Ti4InC (Cmcm, No. 63) was studied in r²SCAN, where its Ti 3d projected DOS at the Fermi level (states/eV per Ti atom) equals 0.90, its In 5s projected DOS at the Fermi level (states/eV per In atom) equals 0.007, its In 5p projected DOS at the Fermi level (states/eV per In atom) equals 0.076 and its C 2p projected DOS at the Fermi level (states/eV per C atom) equals 0.060.